First-principles data

Li2B2ZrO6 in R-3m; DFT-PBEsol; hole conductivity effective mass (directional harmonic mean): 1.680 m0
zinc indium aluminum sulfide ZnInAlS4 in I-4, in the ZnGaAlS4 lattice; HSE06+BSE; refractive index n at 589 nm with electron-hole interaction: 2.573
vanadium silicide V2Si in I4/mcm; DFT-HSE06; B_0: 208 GPa
GaAl3N3P in Amm2, at 3 gigapascals; DFT-PBEsol; lowest ω_opt(Γ) (< 0 if imaginary): 85.63 cm⁻¹